First-principles data

We ran r2SCAN+D4 on antimony(III) phosphate (SbPO₄) (I4₁) and found that its magnetic moment is 0.00 μB/atom.
We ran PBE on rubidium hexafluoroniobate (RbNbF₆) (Fm3̄m) and found that its magnetic moment is 0.00 μB/atom.